Calculated properties

| crystal | space group | method | remark | TO phonon wavenumber at the Brillouin zone centre [cm-1] | lab value |
|---|---|---|---|---|---|
| rock-salt LiCl | Fm-3m | revPBE | - | 137 | zone-centre TO phonon 191 cm⁻¹ (infrared reflectivity oscillator fit) |
| wolframite-type magnesium wolframate | - | r2SCAN+D4 | the highest polar mode's | 879 | - |
| rocksalt cobaltous oxide | No. 225 | rVV10 | the mean of the levels into which its lower symmetry splits it | 344 | zone-centre TO phonon 349 cm⁻¹ (infrared) |
| delafossite copper(I) ferrite | - | r2SCAN+D3 | the highest polar mode's | 624 | - |
| rutile zinc(II) fluoride | No. 136 | DFT-PBEsol | the highest polar mode's | 374 | - |
| orthorhombic aluminium tungstate | - | DFT-HSE06 | the highest polar mode's | 1074 | - |
| cassiterite (tin(IV) oxide) | - | RPBE | the highest polar mode's | 527 | - |
| gallium monophosphide (GaP) | - | B3LYP | - | 349 | zone-centre TO phonon 367 cm⁻¹ (zincblende, Raman) |
| InTe | Fm-3m | SCAN | - | 83.3 | - |
| rocksalt europium monoselenide | - | rVV10 | - | 140 | zone-centre TO phonon 130 cm⁻¹ (cubic, 4.2 K, Raman scattering) |
| spinel zinc chromite | - | DFT (LDA) | the highest polar mode's | 630 | - |
| B2 thallium monobromide | - | r2SCAN+rVV10 | - | 44.8 | zone-centre TO phonon 43 cm⁻¹ (table mostly at 300 K) |
| aluminium arsenide (AlAs) | - | rev-vdW-DF2 | - | 349 | zone-centre TO phonon 362 cm⁻¹ (zincblende, 298 K) |
| spinel zinc iron oxide | - | PBE+D3 | the highest polar mode's | 480 | - |
| scheelite-type barium tungsten oxide | - | B3LYP | the highest polar mode's | 804 | - |
| tarapacaite (dipotassium chromate) | - | PBE+U | the highest polar mode's | 930 | - |